Computed values

aqueous-phase hydrolysis of the Ga-As linkage by water in the Ga(OH)2(H2O)-AsH2 cluster representing GaAs, neat H₂O, hydrolytic route, 2 added explicit H₂O by ωB97M-V/SMD//B3LYP-D4 (remark: this method missed its lab check; the metal has fewer neighbors than in many solids, so may react far more easily than its film; the metal may hold too few waters; ωB97M-V's barriers on metals are below measured ones) → Gibbs energy barrier at 25 °C (largest rise from the reactants or any minimum reached first) 80.6 kJ/mol, log10 of the Eyring rate per bond in s⁻¹ (25 °C, in pure water) -1.3
H-doped Σ5 (001) twist grain boundary of bcc Mo, solute concentration per unit boundary area: 1.01 nm⁻² by RPBE (remark: the same calculation in r2SCAN missed its lab check) → segregation energy from its most stable site in bulk Mo (negative if bound) (most stable site) -0.87 eV
wurtzite-structure Al0.75Sc0.25N containing 4.17 at.% magnesium and 4.17 at.% hafnium relative to total cations, no applied stress, one SQS realization with cell contents Al32Sc12Hf2Mg2N48, uniformly poled (one domain) by DFT (PBEsol) (remark: the same calculation in r2SCAN+rVV10 missed its lab check) → piezoelectric constant d33 24.1 pm/V, piezoelectric constant d31 -8.8 pm/V, piezoelectric constant d15 -3.0 pm/V, piezoelectric constant d33,f of a clamped film (along c) 12.73 pm/V
reaction cyclo[CH(SiI2)CHCHCHCH]* → cyclo[CH(SiI)CHCHCHCH]* + I* on Si-terminated TiSi(210) (axes b < c < a) by RPBE//rev-vdW-DF2 (remark: not checked against measurements) → reaction energy (each species adsorbed separately) -0.37 eV
bare CoSi2(111), ending in a Si-Co-Si trilayer, N atom (in C6H18N3Sn; bonded to 2 C and Sn, and to Si of the surface; one of 2 alike) of reacted Sn(NMe2)4 (split into C6H18N3Sn (on Co and Si) and C2H6N (on Si)), coverage 0.91 per nm² by RPBE ΔSCF on r²SCAN+rVV10 geometries (remark: its lab check passed, but had no case like this; other products may be lower) → core-level N 1s binding energy (from the Fermi level, calibrated to one measured line) 398.87 eV
α-cristobalite SiO2(101) with 4.9 OCH3 per nm², recoil ejection of H from the surface, outermost H atom with 1 H-C bond to the surface, 4.96 eV recoil along the outward surface normal, 1.63 nm² cell, 0 K, single trajectory by r²SCAN molecular dynamics → greatest force pulling the H back 4.44 eV/Å, rise of the H at the greatest force 0.44 Å, angle of its flight from the normal (as the H comes clear) 20 degrees, kinetic energy of its lateral motion (as the H comes clear) 0.03 eV, kinetic energy of the slab (as the H comes clear) 0.33 eV, largest displacement in the slab (as the H comes clear) 1.18 Å
SrF2 (bulk) (space group Fm-3m), etch reaction SrF2(s) + CH3OH(g) → SrF(OCH3)(g) + HF(g) by HSE06-D3(BJ)//r²SCAN+rVV10 (remark: only r2SCAN+rVV10 has a lab check's verdict) → overall reaction energy per atom removed 5.26 eV
wurtzite-structure GaN containing 8.33 at.% magnesium and 8.33 at.% zirconium relative to total cations, no applied stress, one SQS realization with cell contents Ga40Mg4Zr4N48 by r²SCAN+rVV10 → volume per cation site 23.49 Å³, c/a ratio 1.606, mean internal parameter u 0.3808
MoO(NH)Cl2* dissociation to MoONCl2* and H* on the Mo/N termination of β-Mo2N(001) by harmonic transition-state theory on RPBE//rev-vdW-DF2 → log10 of the forward rate constant in s⁻¹ (200 °C) 1.7, log10 of the forward rate constant in s⁻¹ (300 °C) 3.7, log10 of the forward rate constant in s⁻¹ (400 °C) 5.1, log10 of the backward rate constant in s⁻¹ (300 °C, per site at unit coverages) 3.6
the reaction 4 Al(C2H5)3(g) + 2 Ti(CH3)Cl3(g) → TiAl2(s) + 2 Al(C2H5)2Cl(g) + TiCl4(g) + 9 C2H2(g) + 14 H2(g) by CCSD(T) with measured sublimation enthalpies and rev-vdW-DF2's formation energy of the solid → reaction enthalpy at 298 K 22.04 eV
one Sb atom on free-standing monolayer 1H-WSe2 with one Se vacancy in the upper face, where it lands from below by r²SCAN+rVV10 (remark: this method missed its lab check) → height above the sheet's mid-plane -4.85 Å
Si(NHSiH3)(NH2)2-NHSiH3 + H2O reaction in aqueous solution (Si–N cleavage, silicon nitride cluster model), microsolvated by 3 additional waters, in pure water, associative channel by ωB97M-V/C-PCM//B3LYP-D4 (remark: this method missed its lab check) → Gibbs energy of the reactant complex relative to the separated reactants (25 °C) 17.7 kJ/mol, Gibbs energy of the first transition state relative to the separated reactants (Si-O forms, 25 °C) 84.6 kJ/mol, Gibbs energy of the first intermediate relative to the separated reactants (adduct, 25 °C) 5.1 kJ/mol, Gibbs energy of the second transition state relative to the separated reactants (H transfer, 25 °C) 48.9 kJ/mol, Gibbs energy of the second intermediate relative to the separated reactants (adduct, 25 °C) 44.5 kJ/mol, Gibbs energy of the third intermediate relative to the separated reactants (adduct, 25 °C) 33.1 kJ/mol